Calculated properties

According to LC-ωPBE-D3(BJ)/SMD//B3LYP-D4, the aqueous cleavage of the Si-O bond of Si(OH)3-OB(OH)3⁻ (a cluster model of borosilicate glass) by water (helped by NH3) (3 further explicit waters, etchant at 1 mol/L, associative path) (remark: this method missed its lab check) has a Gibbs energy barrier at 25 °C (largest rise from the reactants or any minimum reached first) of 64.6 kJ/mol and a log10 of the Eyring rate per bond in s⁻¹ (25 °C, 1 mol/L of etchant) of 1.5. At the r²SCAN+rVV10 level, the reaction Si-O-H* + ZrCl4 → Si-O-ZrCl3* + HCl (next cycle's ligand exchange; following O-H* + SiCl4 → O-SiCl3* + HCl and then O-SiCl3* + H2O → O-SiCl2(OH)* + HCl and then O-SiCl2(OH)* + H2O → O-SiCl(OH)2* + HCl and then O-SiCl(OH)2* + H2O → O-Si(OH)3* + HCl; the grafted Si is bonded to one O of the surface) on α-cristobalite SiO2(101) with 4.9 single silanols per nm² (1.63 nm² cell) (remark: not checked against measurements) shows an adsorption energy before reaction (negative if bound) of -1.46 eV, a reaction energy (from the separated reactants to the separated products) of -0.55 eV, a reaction energy (from the separated reactants to the adsorbed products, before desorption) of -0.92 eV and a desorption energy of the gaseous product of 0.37 eV. At the r²SCAN molecular dynamics level, one impact of a neutral 25 eV Ar atom on uncovered MgO(100) substrate (incident along the normal, aimed at a point 0.1 Å from the middle of the widest gap between the top atoms, on a line that passes 1.40 Å from O at the top and 1.45 Å from Mg at the top, slab at 0 K, depths below the host's highest atom, negative above it) (remark: one trajectory, not a mean) shows a depth of the projectile (at 37.1 fs) of -0.51 Å, a depth of the projectile (at 80 fs) of 0.03 Å, a depth of the projectile (at 129.6 fs) of -1.18 Å, a depth of the projectile (at 149.4 fs) of -2.48 Å, a depth of the projectile (at 158.6 fs) of -3.12 Å and a depth of the projectile (at 176.8 fs) of -4.41 Å. According to DFT (r2SCAN), the Si_Ga-Mn_Ga complex in GaN (charge 0, Cs symmetry, local vibrational mode: the 7th highest of 8, in a phonon gap) has a share of the mode's kinetic energy (on the defect's Si) of 0.42, a share of the mode's kinetic energy (on an N 1.78 Å from the defect's Si, the higher in share of 2 such) of 0.10, a share of the mode's kinetic energy (on an N 1.78 Å from the defect's Si, the lower in share of 2 such) of 0.10, a share of the mode's kinetic energy (on an N 1.79 Å from the defect's Si) of 0.07, a share of the mode's kinetic energy (on an N 1.74 Å from the defect's Si) of 0.03 and an angle of the motion from the c axis (for the defect's Si) of 86 degrees. According to a mean-field microkinetic model on rev-vdW-DF2 (worse than guessing on published processes), AB-type thermal Ru ALD on Ru(10-11) (A = Ru(dmpd)(EtCp), B = O2) (doses: 10 Pa for 2 s then 100 Pa for 10 s, with 5 s purges, dmpd: 2,4-dimethylpentadienyl) (remark: this model missed its lab check; the model has no sink for the precursor's carbon, so any that stays limits growth; saturation is unsure, as dense layers rebuild the surface; no growth of Ru, with solid RuO2 favoured; that may be false, as this functional puts deposition too far uphill) has a net Ru growth per cycle (100 °C) of 0.00 atoms/nm². According to r²SCAN ΔSCF, an In atom (neighbours O at 2.07, 2.19, 2.22, 2.27 and 2.35 Å; H at 1.83 Å; nearest metal In at 3.12 Å; 1.83 Å from the defect) at interstitial H (charge -1; as H on metal; nearest metals In at 1.8 Å, In at 2.1 Å, In at 2.4 Å, Zn at 3.0 Å and Zn at 3.1 Å) in In-Zn-O in the amorphous phase (In:Zn at. ratio 2:1) (remark: not checked against measurements; a learned potential made the glass; usually not the lowest form at this charge; without the cell's charged background, about 0.2 eV higher per unit of positive charge) has a core-level In 3d binding-energy shift (relative to its element's mean in the defect-free film) of -0.41 eV. At the RPBE + transition-state theory with a kT/h prefactor level, an O vacancy near the interface of HfO2/SiO2 on Si0.75Ge0.25(001) strained to Si (0.7 Å into the amorphous SiO2 from interface 1, the upper (001) face of Si0.75Ge0.25 against SiO2, total charge 0, reaction: Si-Si + HF → Si-F + H-Si) (remark: one path at one site in one model; the products have a lower arrangement; not checked against measurements) shows a log10 of the zero-point-corrected reverse rate per second (at 125 °C) of -17.1 and a log10 of the zero-point-corrected reverse rate per second (at 400 °C) of -4.6. At the PBE0-D3(BJ)//ωB97X-D3(BJ) level, the reactant complex of the gas-phase oxidative addition Rh(C2H4)(acac) + HBr → RhH(C2H4)(acac)Br (singlet; acac: acetylacetonate) (remark: not checked against measurements) shows an enthalpy at 298 K relative to the separated reactants of -75.0 kJ/mol. At the DFT (LDA) level, monoclinic (P21/c) Hf0.5Zr0.5O2 (clamped to the polar phase's (101) plane at +3% biaxial strain, in its own lowest orientation, one quasi-random Hf16Zr16O64 cell) (remark: not checked against measurements) shows an energy relative to the polar Pca21 film of -55.9 meV per formula unit. At the rev-vdW-DF2 level, the dissociation of adsorbed Si3H8 into adsorbed SiH3SiHSiH3 and H on the Br-covered, Si-terminated TaSi2(10-12) surface (7.9 Br nm⁻²) (in-plane cell area 1.53 nm²) (remark: this method missed its lab check on clean surfaces' barriers; the surface itself rearranges; an adsorbed state may be short-lived; the layer has a lower arrangement that the search missed; the layer rearranges into a higher form than its reference, and a lower one may exist; may include a further rebuilding of the surface; only an estimate, as no saddle converged) shows a reverse activation barrier from the separately adsorbed products of 1.26 eV. According to r²SCAN with HSE06 band edges, a Ti_Al center in rhombohedral LaAlO3 (best-case growth conditions for incorporation, μ_Ti = -0.74 eV and μ_Al = -1.19 eV with the elemental standard states as zero) (remark: not checked against measurements) has a formation energy with Fermi level at valence band top (charge +1) of -3.79 eV, a formation energy with Fermi level at valence band top (charge 0) of 0.54 eV, a formation energy with Fermi level at valence band top (charge -1) of 5.78 eV and a formation energy with Fermi level in mid gap of -1.13 eV. According to ωB97M-V/SMD//B3LYP-D4 with no outer waters, aqueous [Ru(C2H3O2)2(OH)(H2O)3] (octahedral, doublet, ligand bound by 2 carboxyl O; ligand, in any protonation state: acetate) has a lowest Wiberg bond order from Ru to the ligand's carboxyl O of 0.38, a highest Wiberg bond order from Ru to the ligand's carboxyl O of 0.45, a Wiberg bond order from Ru to hydroxide of 0.73, a lowest Wiberg bond order from Ru to water of 0.29 and a highest Wiberg bond order from Ru to water of 0.30. According to HSE06-D3(BJ) on r²SCAN+rVV10 geometries, a bilayer of ZrSSe (Se-Zr-S from the bottom) on ZrSSe (S-Zr-Se from the bottom) midway between AbC AbC and AbC BcA stacking (atomic planes listed from the bottom, A/B/C for anions and a/b/c for cations) (remark: not checked against measurements; sensitive to the layer spacing, which this method didn't relax) has an energy relative to AbC AbC stacking of 45.38 meV per unit cell. At the LAK ΔSCF on r²SCAN geometries level, an O atom (neighbours Ga at 1.86 Å (which has 4 O), Zn at 2.00 Å (4 O), In at 2.17 Å (6 O), In at 2.57 Å (4 O); 3.58 Å from the defect) at an O vacancy holding one H (charge -1; as H on metal; the missing O was bonded to 1 In and 2 Zn; nearest metals Zn at 1.2 Å, In at 1.8 Å, Zn at 2.0 Å, Zn at 3.2 Å and Zn at 3.3 Å) in amorphous indium gallium zinc oxide with an atomic ratio of In:Ga:Zn = 2:1:3 (remark: not checked against measurements; a learned potential made the glass; it may ionize in a larger cell; metals trap two of the electrons, and in HSE06 such forms are almost never as stable as charge +1; without the cell's charged background, about 0.2 eV higher per unit of positive charge) shows a core-level O 1s binding-energy shift (relative to its element's mean in the defect-free film) of -0.03 eV. According to RPBE on r²SCAN+rVV10 geometries, the short-circuited W(110)/Pca2_1-Hf0.5Zr0.5O2(001)/W(110) heterostructure (8-cation-plane ordered-alloy film, bcc W electrodes strained to the film's in-plane lattice, abrupt monodomain model, P referenced to cubic fluorite, top electrode's interfacial plane replaced by Ta, polarization directed away from the top interface) (remark: the same calculation in HSE06 missed its lab check) has an electron barrier (interface that the polarization points away from) of 1.20 eV, an electron barrier (interface that the polarization points toward) of 1.82 eV, a hole barrier (interface that the polarization points away from) of 2.97 eV and a hole barrier (interface that the polarization points toward) of 2.35 eV. According to optB88-vdW//rev-vdW-DF2, the reaction HfBr4* → HfBr3* + Br* on Hf/N-terminated HfN(100) (remark: this method puts whole depositions too far uphill) has a reaction energy (each species adsorbed separately) of 0.62 eV. According to transition-state theory on PBEsol with r²SCAN+rVV10's prefactor, a single Mg adatom at an A-type step on Mg(0001) (remark: the same calculation in r2SCAN+rVV10 missed its lab check on barriers) has a rate per path of hopping along the step's foot (25 °C) of 6.9e+08 s⁻¹, a rate per path of hopping along the step's foot (100 °C) of 3.8e+09 s⁻¹, a rate per path of hopping along the step's foot (250 °C) of 2.7e+10 s⁻¹ and a rate per path of hopping along the step's foot (400 °C) of 8.2e+10 s⁻¹. According to ωB97M-V//r²SCAN+rVV10, the reaction O-H* + SiH2Cl2 → O-SiH2Cl* + HCl (first ligand exchange) on anatase TiO2(001) ALD starting surface with 4.7 terminal hydroxyls (OH) per nm² (A = 1.28 nm² per surface cell) (remark: not checked against measurements; a more strongly bound state lies off this path) has an adsorption energy before reaction (negative if bound) of -0.46 eV. According to ωB97X-D3(BJ), the gas-phase abstraction Rh(MeCp)(chd) + F → Rh(cyclo[C(CH2)CHCHCHCH])(chd) + HF (chd: 1,3-cyclohexadiene) has a C-H distance (reacting bond in the first reactant) of 1.10 Å, a C-H Mayer bond order (reacting bond in the first reactant) of 0.96, a Hirshfeld charge on the Rh in the first reactant of 0.33 e and a Hirshfeld charge on the C at the reaction site in the first reactant of -0.11 e. At the r²SCAN+rVV10 level, a Hf atom (bonded to 4 N, and to O of the surface) of intact adsorbed Hf(NMe2)4 on AlN(10-10) with one OH on each surface Al atom and one H on each surface N atom (coverage 1.08 × 10¹⁴ cm⁻²) (remark: the surface is metastable, as it has a lower form; at best metastable, as a reacted form is lower) shows a shortest bond length Hf-N of 2.04 Å, a longest bond length Hf-N of 2.11 Å, a bond length Hf-O (to the surface) of 2.40 Å and a height above the adsorbate-free surface's top heavy atom of 2.4 Å. At the ωB97M-V/SMD//B3LYP-D4 level, low-k OSG Si-C scission by OH⁻(aq) with N(CH3)4⁺(aq) (cluster model Si(OH)F2-CH3) (associative route in 1 M pre-associated etchant with 3 extra explicit solvent waters) (remark: this method missed its lab check; the change with temperature is unreliable) shows a Gibbs energy barrier at 80 °C (largest rise from the reactants or any minimum reached first) of 141.0 kJ/mol and a log10 of the Eyring rate per bond in s⁻¹ (80 °C, 1 mol/L of preassociated etchant) of -8.0. According to hybrid DFT (HSE06), the Sr_Zr-Nb_Zr complex in monoclinic ZrO2 (charge 0, spin 1/2, about C1 symmetry, nucleus: O with 2 Zr at 2.04 to 2.10 Å, 1 O at 2.09 Å and 1 Sr at 2.38 Å, with the most spin) (remark: this charge is never the stable one) has an isotropic ¹⁷O hyperfine coupling a of -55.8 MHz, an axial ¹⁷O hyperfine coupling b (A∥ = a + 2b) of -87.4 MHz, a quadrupole coupling eQVzz/h of ¹⁷O of -8.70 MHz, a field-gradient asymmetry η of 0.26, a net spin on the atom (in its Voronoi cell) of 0.538 electrons and a net s spin on the atom (in its PAW sphere) of 0.011 electrons. According to HSE06 ΔSCF on r²SCAN geometries, an O atom (neighbours Ga at 1.85 Å (which has 3 O), Ga at 1.92 Å (5 O), Ga at 1.99 Å (5 O); 3.5 Å from the defect) at an O vacancy holding one H (charge -1; as H on metal; the missing O was bonded to 2 Ga and 2 Zn; nearest metals Ga at 1.8 Å, Zn at 2.1 Å, Zn at 2.1 Å, Ga at 2.4 Å and Ga at 3.3 Å) in Ga-Zn-O in the amorphous phase (Ga:Zn at. ratio 2:1) (remark: not checked against measurements; a learned potential made the glass; metals trap two of the electrons; includes a lasting rearrangement of the glass; without the cell's charged background, about 0.2 eV higher per unit of positive charge) has a core-level O 1s binding-energy shift (relative to its element's mean in the defect-free film) of -0.83 eV. According to r²SCAN-D4/SMD//B3LYP-D4 with no outer waters, the aqueous conversion of [Zr(C4H4O5)(OH)2(H2O)2] (distorted pentagonal bipyramidal, singlet, ligand bound by 1 alcohol OH and 2 carboxyl O, protonated at coordinated alcohol O) to [Zr(C4H4O5)(OH)2(H2O)] (octahedral, singlet, ligand bound by 1 alcohol OH and 2 carboxyl O, protonated at coordinated alcohol O) (balanced by liquid water; ligand, in any protonation state: L-malate) (remark: not checked against measurements) has a standard Gibbs energy change at 25 °C of 1.1 kJ/mol.